crystal & space group & theory & assured density-of-states mass of the electrons in HSE06 [mₑ] & least vertical distance from the electrons' band to the next, near its edge, in HSE06, up to 5 eV [eV] \\
\hline
triclinic GaBiGe$_{7}$O$_{18}$ & P$\bar{1}$, no. 2 & HSE06 hybrid DFT & 0.33 & 0.27 \\
orthorhombic Tl$_{2}$Ge$_{2}$O$_{7}$ & Imma, no. 74 & HSE06 hybrid DFT & 0.18 & 2.52 \\